Simulation summary

| Formula | Symmetry | Case | Functional | Remark | Result |
|---|---|---|---|---|---|
| ordered Hf₀.₅Zr₀.₅O₂ | Pc, no. 7 | (Si(Hf) + Ta(Hf)) complex, polar orthorhombic phase, Hf and Zr in alternate (001) planes, charge +1, C1 symmetry, atom: the defect's Si, with 4 O as neighbours | r²SCAN | - | Einstein frequency along the stiffest axis (all other atoms fixed) 631 1/cm; ν̃_E (intermediate-stiffness axis, all other atoms fixed) 604 1/cm; lowest principal Einstein frequency of the atom with the rest of the lattice held fixed 514 1/cm |
| a Ge vacancy near the interface of SiO2 on Si0.75Ge0.25(110) strained to Si | - | 8.7 Å into the Si0.75Ge0.25 from interface 1, at a site bonded to 2 Ge + 2 Si | HSE | one site in one model; this method missed its lab check | ET,vert(0→-1) − EV(Si₀.₇₅Ge₀.₂₅) 0.70 eV; reorganization energy in the final charge state, q = 0 → -1 0.22 eV; ET,vert(-1→0) − EV(Si₀.₇₅Ge₀.₂₅) 0.27 eV; reorganization energy in the final charge state, q = -1 → 0 0.22 eV; configuration coordinate displacement ΔQ for the 0/-1 transition 4.3 amu^½ Å |